DFT results

Calculations on AlB3N2P2 (space group R3m) (at 9 GPa) with PET-OMat-S (machine-learned potential) yield an average volume per atom of 9.6 A^3/atom.